First-principles data

At the r2SCAN+rVV10 on rescaled rev-vdW-DF2 geometries level, one B-for-Si substitution 5.3 Å deep in ZrSi₂(021) with Si termination (axes c < a < b) (remark: the same calculation in rev-vdW-DF2 missed its lab check on pure metals) shows a substitution energy E_sub with BH₃ gas minus 3/2 H₂ as the B reservoir and solid Si as the Si reservoir of 0.90 eV.